Computed values

Within DFT (r2SCAN), an O atom (bonded to 1 Ga and 3 Zn; 3.03 Å from the defect) at an O vacancy (charge 0; the missing O was bonded to 1 In, 1 Ga and 1 Zn; nearest metals Ga at 1.5 Å, Zn at 1.7 Å, In at 2.3 Å, Zn at 3.0 Å and Zn at 3.2 Å) in amorphous InGaZnO4 of low density (5.24 g/cm³) (remark: such values missed their lab check; a learned potential made the glass; the structure isn't a minimum in HSE06) is found to have a quadrupole coupling C_Q of ¹⁷O of 2.91 MHz and a field-gradient asymmetry η of 0.54.